| formula | case | functional | remark | result |
|---|---|---|---|---|
| hydroxylated α-Al$_2$O$_3$(0001) surface with 15.3 bridging OH groups per nm² | F atom (bonded to P) of intact adsorbed PF5, coverage 0.73 per nm² | r²SCAN ΔSCF on r²SCAN+rVV10 geometries | not checked against measurements; at best metastable, as a reacted form is lower; a bond of the surface opens | core-level F 1s binding-energy shift (relative to F bonded to P in gaseous PF5, 1.54 Å from its heavy neighbour) -4.39 eV; initial-state part of the F 1s shift (relative to F bonded to P in gaseous PF5, 1.54 Å from its heavy neighbour) -3.48 eV; final-state (screening) part of the F 1s shift (relative to F bonded to P in gaseous PF5, 1.54 Å from its heavy neighbour) -0.91 eV |
| clean ($\bar{1}$11)-oriented monoclinic HfO$_2$ surface | F atom (bonded to Hf of the surface) of reacted SiF4 (split into F3Si (on Hf and O) and F (on Hf)), coverage 0.76 per nm² | HSE06 ΔSCF on r²SCAN+rVV10 geometries | not checked against measurements; other products may be lower | core-level F 1s binding-energy shift (relative to F bonded to Si in gaseous SiF4) -5.39 eV |
| hydroxylated α-cristobalite SiO$_2$(101) (single silanols, 4.9 OH/nm²) | F atom (bonded to Ge; accepting an H bond from O; one of 3 alike) of intact adsorbed GeF4, coverage 0.61 per nm² | r²SCAN ΔSCF on r²SCAN+rVV10 geometries | not checked against measurements; at best metastable, as a reacted form is lower | core-level F 1s binding-energy shift (relative to F bonded to Ge in gaseous GeF4) -1.70 eV; initial-state part of the F 1s shift (relative to F bonded to Ge in gaseous GeF4) -0.63 eV; final-state (screening) part of the F 1s shift (relative to F bonded to Ge in gaseous GeF4) -1.07 eV |
| Si(100)-(2×1), with one OH and one H on each dimer, and every OH on the same side of the row | F atom (bonded to Si of the surface) of reacted NF3 (split into N (on Si) and 3 × F (on Si)), coverage 0.85 per nm² | r²SCAN ΔSCF on r²SCAN+rVV10 geometries | not checked against measurements; other products may be lower | core-level F 1s binding-energy shift (relative to F bonded to N in gaseous NF3) -4.97 eV; initial-state part of the F 1s shift (relative to F bonded to N in gaseous NF3) -3.30 eV; final-state (screening) part of the F 1s shift (relative to F bonded to N in gaseous NF3) -1.67 eV |